Crystal & Symmetry & Case & Method & Remark & Surface energy [J m⁻²] \\
\hline
tetragonal BaPdSi3 & I4mm & (100) facet & PBE & - & 0.73 \\
AcThB2C2 & C2/m & (11-2) surface & r2SCAN & - & 0.87 \\
Ba3BiN & P63/mmc & (11-21) surface & r2SCAN+rVV10 & may be polar & 0.67 \\
α-tantalum hemicarbide & P-3m1 & (01-11) facet & r2SCAN+rVV10 & - & 3.00 \\